Computed values

At the DFT-r2SCAN level, Ga substituting for Pb in PbZrO3 in Imma (1 in 8) shows a cell length a of 5.803 Å, a cell length b of 8.240 Å, a c of 5.916 Å, an average nearest-neighbor distance at the 5-coordinate dopant site of 2.524 Å and a relative change in volume per atom of -0.062 %. At the PET-OMAD-S (machine-learned potential) level, the Hf-Zn compound Hf₂Zn₃ in Cmcm shows an average volume per atom of 17 Å³ per atom. According to DFT-r2SCAN, a neutral missing zinc atom (site 1 of 2) in Zn₃GeSb₄ in I-42m (vs. pure elements, 32 atoms/cell) has a formation enthalpy of 1.6 eV. According to DFT-r2SCAN, the (10-10) surface of lanthanum aluminum antimonide La₆AlSb₂ in P-62m (7.3 Å thick) has an average nearest-neighbor distance of 3.177 Å, a z_max − z_min of the slab's atomic positions of 5.930 Å and a shortest interatomic distance d_min of 3.129 Å. According to DFT-HSE06, a substitutional lanthanum impurity at the hafnium site in hafnium niobium oxide HfNb₃O₆ in R-3 (substituted fraction x = 1/4) has a substitution energy of 1.9 eV. At the DFT-r2SCAN level, BaSi2-type strontium digermanide shows a computed width of the largest electronic gap close to EF of 0.635 eV and a computed HOMO-LUMO energy gap ΔEHL of 0.635 eV. According to DFT-PBEsol, Zn₃CdSe₃Te in P3m1 has an average volume per atom of 25 Å³ per atom. At the BLYP level, the hafnium tungsten titanium oxide HfW₂TiO₈ in Immm (remark: doubtful: it includes the strain energy of another functional's geometry) shows a ΔEf of -2.7 eV per atom. According to mBEEF, the copper indium gallium telluride Cu₂InGa₃Te₈ in F222 (remark: doubtful: it includes the strain energy of another functional's geometry) has a ΔEf of -0.3 eV per atom. According to r2SCAN+SOC, a substitutional sulfur impurity at the selenium site (next to 2 Cd and 2 Zn) in cadmium mercury zinc selenide Cd₂Hg₂ZnSe₅ in I-4m2 (dopant: S, 10%) has a computed width of the largest electronic gap close to EF of 0.237 eV and a computed HOMO-LUMO energy gap ΔEHL of 0.237 eV. At the DFT-HSE06 level, the (110) surface of Y-Sc-Ag compound Y₃ScAg₂ in P4/mmm (10.1 Å thick) shows an E_vac − EF of 3.1 eV. According to DFT-r2SCAN, the aluminum tungsten oxide Al₂WO₆ in P-31m has an average volume per atom of 9 Å³ per atom. According to r2SCAN+D3(BJ)-ATM, the (100) surface of InZnNO in Pca2₁ (11.7 Å thick) has an E_surf of 1.4 J/m^2. At the DFT-PBEsol level, the (10-10) surface of Mn-Cu-In compound MnCu₄In in P6₃mc (8.4 Å thick) shows an average nearest-neighbor distance of 2.505 Å, a z_max − z_min of the slab's atomic positions of 7.113 Å and a shortest interatomic distance d_min of 2.344 Å. According to DFT-PBEsol, the (100) surface of hafnium palladium germanide Hf₂PdGe₂ in P4/mbm (9.8 Å thick) has a DOS within ~0.2 eV of EF of 0.608 states/eV per atom. At the r2SCAN+rVV10 level, Pt substituting for Ni in NiAgAl2 in P4/mmm (1 in 8) shows a DOS within ~0.4 eV of EF of 0.259 states/eV per atom. According to DFT (LDA), a substitutional zinc impurity at the palladium site in Sc-Pd-Ag compound Sc₂Pd₂Ag in P4/mbm (substituted fraction x = 1/12) (remark: doubtful: it includes the strain energy of another functional's geometry) has a substitution energy of 1.1 eV. According to DFT-r2SCAN, the Li-Zr-Cu compound LiZrCu₄ in F-43m has a computed band gap of 0.0 eV. At the PBEsol+DMFT level, a 2D slab of magnesium vanadium iodide Mg₂VI₆ in P-31m (1 layer thick) shows a largest paramagnetic-state d-shell local moment at long times of 3.016 Bohr magnetons and a maximum equal-time d-shell moment of 3.103 Bohr magnetons. At the DFT-r2SCAN level, a substitutional tellurium impurity at the iodine site (next to 3 Cs, 1 In and 2 Rb) in cesium rubidium indium iodide Cs₂RbInI₄ in P2/m (substituted fraction x = 1/16) shows a substitution energy of 1.9 eV. According to r2SCAN+SOC, the (10-10) surface of IrAl2 in P-62m (6.1 Å film) has an E_vac − EF of 4.7 eV. At the DFT-HSE06 level, Ba2LuInO5 in Cm shows a ΔE_mix vs. C2/m Ba₂Lu₂O₅ and C2/m Ba₂In₂O₅ of 0.859 meV/atom. At the rVV10 level, beta-copper iodide in P-3m1 shows a hole eff. mass (directional harmonic avg.) of 0.614 mₑ. Experimentally, CuI (F-43m) has a hole mass of 1.4 m_e (from emission band temperature shift, exciton-electron collision emission). At the DFT-r2SCAN level, MgYPdAg in F-43m shows a ΔEf of -0.5 eV per atom. At the HISS level, a substitutional oxygen impurity at the fluorine site in a sheet of copper(III) fluoride (CuF₃) (substituted fraction x = 1/24) (remark: doubtful) shows an electron affinity of 8.1 eV. According to r2SCAN+rVV10, a substitutional hafnium impurity at the indium site (11-fold site) in Pt-In compound Pt₂In₃ in P-3m1 (dopant: Hf, 16.7%) has a DOS within ~0.4 eV of EF of 0.266 states/eV per atom. At the DFT-HSE06 level, the (001) surface of hafnium monoboride (HfB) in Cmcm (9.6 Å thick) shows an E_vac − EF of 3.2 eV. According to PET-MAD-S 1.6 (machine-learned potential), the (001) surface of Pd-Al compound Pd₄Al in P2₁3 (9.9 Å thick) has an E_surf of 1.7 J/m^2. According to DFT-r2SCAN, Al₂Cu₂Se₃Te in C2 has a ΔEf of -0.7 eV per atom. At the DFT-PBEsol level, the strontium chromium iron oxide Sr₄CrFeO₆ in C2/m (remark: not the ground state) shows a total magnetic moment per atom of 0.5 Bohr magnetons per atom. At the DFT-PBEsol level, a neutral Bi-on-Ti antisite (site 2 of 2) in Ti4GeC2Bi in P-6m2 (32-atom cell) shows a DOS within ~0.4 eV of EF of 0.588 states/eV per atom. At the PET-OMAD-S (machine-learned potential) level, a neutral Al vacancy in ScRhGaAl4 in P4/mmm (28-atom cell, from the pure elements) shows a formation enthalpy of 1.7 eV.